Calculated properties

Calculations on NaSm3GeS7 in P63 with r2SCAN yield a refractive index n⊥ for polarisation normal to c of 2.546 and a refractive index nc (E ∥ c) of 2.584.

With r2SCAN, we obtain for BiF7Ge in P21 a refractive index for light polarized along the b axis of 1.587, an index of refraction (polarization at polar angle 59° from z, azimuth 180° from x) of 1.590 and an index of refraction (polarization at polar angle 31° from z, azimuth 0° from x) of 1.603.

Calculations on BO9Pr3W in P63 with r2SCAN yield a refractive index n⊥ for polarisation normal to c of 2.031 and a refractive index nc (E ∥ c) of 2.048.

With r2SCAN, we obtain for Cu2MgS2Se2Si in C2 an index of refraction (polarization at polar angle 38° from z, azimuth 180° from x) of 2.530, a refractive index for light polarized along the b axis of 2.532 and an index of refraction (polarization at polar angle 52° from z, azimuth 0° from x) of 2.642.

Calculations on F10NaSb3 in P63 with r2SCAN yield a refractive index n⊥ for polarisation normal to c of 1.621 and a refractive index nc (E ∥ c) of 1.524.

With r2SCAN, we obtain for ZnIn2Te3S in P1 an index of refraction (polarization at polar angle 51° from z, azimuth −135° from x) of 2.743, an index of refraction (polarization at polar angle 49° from z, azimuth 0° from x) of 2.881 and an index of refraction (polarization at polar angle 66° from z, azimuth 113° from x) of 2.900.

Calculations on CdTe2Zn in P-4m2 with r2SCAN and r2SCAN+rVV10 yield a refractive index n⊥ for polarisation normal to c of 2.773 and a refractive index nc (E ∥ c) of 2.781.

With r2SCAN, we obtain for BiMgSbSr2 in Cmc21 a refractive index for polarisation parallel to the a-axis of 3.075, a refractive index for light polarized along the b axis of 3.017 and a refractive index nc (E ∥ c) of 3.002.